{"formula": "intermetallic TbTl3", "sg": "Pm-3m, cubic", "case": "(111) surface plane, 5.4 Å film", "xc": "r²SCAN", "remark": "not the ground state; doubtful: the average over energy may be far from the value at the Fermi level itself, and can even change the other way", "density of states within about 0.2 eV of the Fermi level [states/eV per atom]": 1.513}
{"formula": "zirconium tin telluride (ZrSnTe4)", "sg": "Imma, orthorhombic", "xc": "GGA-PBEsol", "volume [Å³/atom]": 31}
{"formula": "Ge2SnTe4", "sg": "C2/m", "case": "(110) surface, 7.7 Å film", "xc": "r²SCAN", "surface energy [J/m2]": 0.2}
{"formula": "intermetallic Ti6Co7", "sg": "R-3m, rhombohedral", "case": "(10-11) surface plane, 4.0 Å film", "xc": "GGA-PBEsol", "density of states within about 0.2 eV of the Fermi level [states/eV per atom]": 1.442, "spin polarisation near the Fermi level [%]": -16.85, "largest spin moment on one atom [μB]": 1.226}